First-principles data

| compound | case | theory | remark | result |
|---|---|---|---|---|
| Hf(OH)3-NHHf(OH)3 + H2O reaction (aq, Hf–N cleavage, cluster model of oxidized Hf nitride surface) | hydrolysis pathway, in pure water, 3 extra water molecules treated explicitly | ωB97M-V/C-PCM//B3LYP-D4 | this method missed its lab check; includes the metal's uptake of water; the metal may hold too few waters; forms with a further bridge, which can be much lower, were left out | free energy of the pre-reaction complex with respect to the isolated reactants at 25 °C -223.9 kJ/mol; transition-state Gibbs energy with respect to the separated reactants (Hf–N scission, 25 °C) -140.1 kJ/mol; Gibbs energy ΔG of the post-reactive complex relative to the reactants at infinite separation (25 °C) -243.7 kJ/mol |
| amorphous SiO2 surface carrying 4.1 × 10¹⁴ OH/cm² | band of the bend of OH bonded to Si (mixed with the motion of the slab's own bonds; the higher in wavenumber of 2 such; one mode per cell) at the reacting site before the step O-H* + SiMe3Cl → O-SiMe2Cl* + CH4, 1.5 nm² supercell | rev-vdW-DF2 | such values missed their lab check in r2SCAN+rVV10; one small patch, and a learned potential made the glass; less sure, as it couples to atoms that were held | harmonic vibrational frequency 852 cm⁻¹ |